BaAu11 in I41/amd, No. 141 was studied in r2SCAN, where its principal EFG component Vzz at the Ba site equals 3.46 ×10²¹ V/m², its Ba-site field-gradient asymmetry parameter equals 0.00, its Ba quadrupolar coupling magnitude equals 19.7 MHz and its frequency of the uppermost Ba NQR line equals 9.86 MHz.
Within r2SCAN, La6Ag3N2 in I4/mmm, No. 139 is found to have a principal EFG component Vzz at the N site of -1.19 ×10²¹ V/m², a N-site field-gradient asymmetry parameter of 0.00, a N quadrupolar coupling magnitude of 0.588 MHz and a frequency of the uppermost N NQR line of 0.441 MHz.
Na2S2O8 in P-1, No. 2 was studied in r2SCAN, where its principal EFG component Vzz at the Na site equals 0.74 ×10²¹ V/m², its Na-site field-gradient asymmetry parameter equals 0.53, its Na quadrupolar coupling magnitude equals 1.85 MHz, its frequency of the uppermost Na NQR line equals 0.970 MHz, its principal EFG component Vzz at the S site equals 7.21 ×10²¹ V/m² and its S-site field-gradient asymmetry parameter equals 0.05.
Ba3ScTe2O9 in P-3m1, No. 164 was studied in r2SCAN, where its principal EFG component Vzz at the Sc site equals 1.01 ×10²¹ V/m², its Sc-site field-gradient asymmetry parameter equals 0.00, its Sc quadrupolar coupling magnitude equals 5.37 MHz, its frequency of the uppermost Sc NQR line equals 1.15 MHz, its principal EFG component Vzz at the Te site equals -2.46 ×10²¹ V/m² and its Te-site field-gradient asymmetry parameter equals 0.00.
Within r2SCAN+rVV10, FrAtBr2 in R-3m, No. 166 is found to have a principal EFG component Vzz at the Fr site of 8.50 ×10²¹ V/m², a Fr-site field-gradient asymmetry parameter of 0.00, a principal EFG component Vzz at the At site of 368 ×10²¹ V/m², an At-site field-gradient asymmetry parameter of 0.00, a principal EFG component Vzz at the Br site of 43.6 ×10²¹ V/m² and a Br-site field-gradient asymmetry parameter of 0.00.
RbMnPaS3 in Cmcm was studied in r2SCAN+rVV10, where its principal EFG component Vzz at the Rb site equals 2.31 ×10²¹ V/m², its Rb-site field-gradient asymmetry parameter equals 0.28, its Rb quadrupolar coupling magnitude equals 7.44 MHz, its frequency of the uppermost Rb NQR line equals 3.77 MHz, its principal EFG component Vzz at the Mn site equals -5.76 ×10²¹ V/m² and its Mn-site field-gradient asymmetry parameter equals 0.81.
MgCdS2 in P3m1 was studied in r2SCAN, where its principal EFG component Vzz at the Mg site equals 0.145 ×10²¹ V/m², its Mg-site field-gradient asymmetry parameter equals 0.00, its Mg quadrupolar coupling magnitude equals 0.696 MHz, its frequency of the uppermost Mg NQR line equals 0.209 MHz, its principal EFG component Vzz at the Cd site equals -0.029 ×10²¹ V/m² and its Cd-site field-gradient asymmetry parameter equals 0.00.
Within r2SCAN, NiRhAl2 in P4/mmm, No. 123 is found to have a principal EFG component Vzz at the Al site of -0.95 ×10²¹ V/m², an Al-site field-gradient asymmetry parameter of 0.65, an Al quadrupolar coupling magnitude of 3.36 MHz and a frequency of the uppermost Al NQR line of 0.941 MHz.
Mg2Ag2Au3 in C2/m was studied in r2SCAN, where its principal EFG component Vzz at the Mg site equals 0.28 ×10²¹ V/m², its Mg-site field-gradient asymmetry parameter equals 0.39, its Mg quadrupolar coupling magnitude equals 1.33 MHz, its frequency of the uppermost Mg NQR line equals 0.387 MHz, its principal EFG component Vzz at the Ag site equals 3.77 ×10²¹ V/m² and its Ag-site field-gradient asymmetry parameter equals 0.21.
Within r2SCAN, Fe2Sb3Se in Pm is found to have a principal EFG component Vzz at the Se site of 9.61 ×10²¹ V/m² and a Se-site field-gradient asymmetry parameter of 0.55.
Within r2SCAN+rVV10, Ba2BeSb2 in Ibam, No. 72 is found to have a principal EFG component Vzz at the Ba site of -4.16 ×10²¹ V/m², a Ba-site field-gradient asymmetry parameter of 0.83, a Ba quadrupolar coupling magnitude of 23.7 MHz, a frequency of the uppermost Ba NQR line of 13.2 MHz, a principal EFG component Vzz at the Be site of 0.045 ×10²¹ V/m² and a Be-site field-gradient asymmetry parameter of 0.05.
Within r2SCAN, ScZrAl in I4mm is found to have a principal EFG component Vzz at the Sc site of -0.55 ×10²¹ V/m², a Sc-site field-gradient asymmetry parameter of 0.00, a Sc quadrupolar coupling magnitude of 2.94 MHz, a frequency of the uppermost Sc NQR line of 0.629 MHz, a principal EFG component Vzz at the Zr site of 2.86 ×10²¹ V/m² and a Zr-site field-gradient asymmetry parameter of 0.00.
Within r2SCAN, CrNiRuRh in Pmmm is found to have a principal EFG component Vzz at the Cr site of -1.56 ×10²¹ V/m², a Cr-site field-gradient asymmetry parameter of 0.30, a Cr quadrupolar coupling magnitude of 5.65 MHz, a frequency of the uppermost Cr NQR line of 2.86 MHz, a principal EFG component Vzz at the Ni site of -2.06 ×10²¹ V/m² and a Ni-site field-gradient asymmetry parameter of 0.04.
Within r2SCAN+U, AgFeCr2O8 in P-3m1, No. 164 is found to have a principal EFG component Vzz at the Ag site of -6.63 ×10²¹ V/m², an Ag-site field-gradient asymmetry parameter of 0.00, a principal EFG component Vzz at the Fe site of -0.36 ×10²¹ V/m², a Fe-site field-gradient asymmetry parameter of 0.00, a principal EFG component Vzz at the Cr site of -0.139 ×10²¹ V/m² and a Cr-site field-gradient asymmetry parameter of 0.00.
Within r2SCAN, TaFe4In in F-43m, No. 216 is found to have a principal EFG component Vzz at the Ta site of 0.00 ×10²¹ V/m², a principal EFG component Vzz at the Fe site of -9.34 ×10²¹ V/m², a Fe-site field-gradient asymmetry parameter of 0.00 and a principal EFG component Vzz at the In site of 0.00 ×10²¹ V/m².
Within r2SCAN+rVV10, RbYZnS3 in Cmcm, No. 63 is found to have a principal EFG component Vzz at the Zn site of -4.67 ×10²¹ V/m², a Zn-site field-gradient asymmetry parameter of 0.13, a Zn quadrupolar coupling magnitude of 13.8 MHz and a frequency of the uppermost Zn NQR line of 4.12 MHz.
SrVP in P4/nmm, No. 129 was studied in r2SCAN+rVV10, where its principal EFG component Vzz at the Sr site equals -5.09 ×10²¹ V/m², its Sr-site field-gradient asymmetry parameter equals 0.00, its Sr quadrupolar coupling magnitude equals 37.5 MHz, its frequency of the uppermost Sr NQR line equals 6.25 MHz, its principal EFG component Vzz at the V site equals 0.65 ×10²¹ V/m² and its V-site field-gradient asymmetry parameter equals 0.00.
Pb2CdO2F2 in C2/m, No. 12 was studied in r2SCAN+rVV10, where its principal EFG component Vzz at the Pb site equals 29.0 ×10²¹ V/m², its Pb-site field-gradient asymmetry parameter equals 0.95, its principal EFG component Vzz at the Cd site equals -19.3 ×10²¹ V/m², its Cd-site field-gradient asymmetry parameter equals 0.42, its principal EFG component Vzz at the O site equals -1.92 ×10²¹ V/m² and its O-site field-gradient asymmetry parameter equals 0.35.
ScCoCuSi2 in I-4m2, No. 119 was studied in r2SCAN, where its principal EFG component Vzz at the Sc site equals 0.41 ×10²¹ V/m², its Sc-site field-gradient asymmetry parameter equals 0.00, its Sc quadrupolar coupling magnitude equals 2.20 MHz, its frequency of the uppermost Sc NQR line equals 0.472 MHz, its principal EFG component Vzz at the Co site equals -2.49 ×10²¹ V/m² and its Co-site field-gradient asymmetry parameter equals 0.00.
LaYCo2Ga2 in P-3m1, No. 164 was studied in r2SCAN, where its principal EFG component Vzz at the La site equals -11.5 ×10²¹ V/m², its La-site field-gradient asymmetry parameter equals 0.36, its La quadrupolar coupling magnitude equals 57.4 MHz, its frequency of the uppermost La NQR line equals 12.1 MHz, its principal EFG component Vzz at the Y site equals -4.95 ×10²¹ V/m² and its Y-site field-gradient asymmetry parameter equals 0.01.
Within r2SCAN+rVV10, Sn4BiSb2 in R-3m, No. 166 is found to have a principal EFG component Vzz at the Bi site of 4.88 ×10²¹ V/m², a Bi-site field-gradient asymmetry parameter of 0.00, a Bi quadrupolar coupling magnitude of 49.8 MHz and a frequency of the uppermost Bi NQR line of 8.30 MHz.
Nb2W in I4/mmm, No. 139 was studied in r2SCAN, where its principal EFG component Vzz at the Nb site equals -0.16 ×10²¹ V/m², its Nb-site field-gradient asymmetry parameter equals 0.00, its Nb quadrupolar coupling magnitude equals 1.23 MHz, its frequency of the uppermost Nb NQR line equals 0.205 MHz, its principal EFG component Vzz at the W site equals 0.94 ×10²¹ V/m² and its W-site field-gradient asymmetry parameter equals 0.00.
KAgYCl5 in C2/c was studied in r2SCAN+rVV10, where its principal EFG component Vzz at the K site equals -2.00 ×10²¹ V/m², its K-site field-gradient asymmetry parameter equals 0.46, its K quadrupolar coupling magnitude equals 2.91 MHz, its frequency of the uppermost K NQR line equals 1.51 MHz, its principal EFG component Vzz at the Ag site equals 4.41 ×10²¹ V/m² and its Ag-site field-gradient asymmetry parameter equals 0.78.
BaRh3Zn2 in P6/mmm, No. 191 was studied in r2SCAN, where its principal EFG component Vzz at the Ba site equals 7.50 ×10²¹ V/m², its Ba-site field-gradient asymmetry parameter equals 0.00, its Ba quadrupolar coupling magnitude equals 42.8 MHz, its frequency of the uppermost Ba NQR line equals 21.4 MHz, its principal EFG component Vzz at the Rh site equals -7.40 ×10²¹ V/m² and its Rh-site field-gradient asymmetry parameter equals 0.88.
RbCeCdSe3 in Cmcm, No. 63 was studied in r2SCAN+rVV10, where its principal EFG component Vzz at the Rb site equals -0.55 ×10²¹ V/m², its Rb-site field-gradient asymmetry parameter equals 0.13, its Rb quadrupolar coupling magnitude equals 1.77 MHz, its frequency of the uppermost Rb NQR line equals 0.885 MHz, its principal EFG component Vzz at the Cd site equals -7.32 ×10²¹ V/m² and its Cd-site field-gradient asymmetry parameter equals 0.05.
CsPbGaF6 in P312, No. 149 was studied in r2SCAN, where its principal EFG component Vzz at the Ga site equals 0.52 ×10²¹ V/m², its Ga-site field-gradient asymmetry parameter equals 0.00, its Ga quadrupolar coupling magnitude equals 2.13 MHz, its frequency of the uppermost Ga NQR line equals 1.07 MHz, its principal EFG component Vzz at the F site equals 8.07 ×10²¹ V/m² and its F-site field-gradient asymmetry parameter equals 0.36.
Within r2SCAN+rVV10, K3In2I5 in C2/m is found to have a principal EFG component Vzz at the In site of 0.36 ×10²¹ V/m², an In-site field-gradient asymmetry parameter of 0.14, an In quadrupolar coupling magnitude of 6.74 MHz and a frequency of the uppermost In NQR line of 1.12 MHz.
Within r2SCAN, YCoIrGe2 in I-4m2 is found to have a principal EFG component Vzz at the Ge site of 4.95 ×10²¹ V/m², a Ge-site field-gradient asymmetry parameter of 0.68, a Ge quadrupolar coupling magnitude of 23.4 MHz and a frequency of the uppermost Ge NQR line of 3.76 MHz.
LaZrNi2As2 in P-3m1, No. 164 was studied in r2SCAN, where its principal EFG component Vzz at the La site equals -1.12 ×10²¹ V/m², its La-site field-gradient asymmetry parameter equals 0.00, its La quadrupolar coupling magnitude equals 5.58 MHz, its frequency of the uppermost La NQR line equals 1.19 MHz, its principal EFG component Vzz at the Zr site equals 0.03 ×10²¹ V/m² and its principal EFG component Vzz at the Ni site equals 2.59 ×10²¹ V/m².
Within r2SCAN, RbBS3 in P21/c is found to have a principal EFG component Vzz at the Rb site of 2.48 ×10²¹ V/m², a Rb-site field-gradient asymmetry parameter of 0.82, a Rb quadrupolar coupling magnitude of 8.00 MHz, a frequency of the uppermost Rb NQR line of 4.42 MHz, a principal EFG component Vzz at the B site of -0.39 ×10²¹ V/m² and a B-site field-gradient asymmetry parameter of 0.06.
Within r2SCAN, Ce5P4S in Immm, No. 71 is found to have a principal EFG component Vzz at the S site of 0.52 ×10²¹ V/m², a S-site field-gradient asymmetry parameter of 0.61, a S quadrupolar coupling magnitude of 0.866 MHz and a frequency of the uppermost S NQR line of 0.459 MHz.
Within r2SCAN, Sr3Rh4Si4 in I-43m, No. 217 is found to have a principal EFG component Vzz at the Sr site of -16.3 ×10²¹ V/m², a Sr-site field-gradient asymmetry parameter of 0.00, a Sr quadrupolar coupling magnitude of 121 MHz, a frequency of the uppermost Sr NQR line of 20.1 MHz, a principal EFG component Vzz at the Rh site of -1.92 ×10²¹ V/m² and a Rh-site field-gradient asymmetry parameter of 0.00.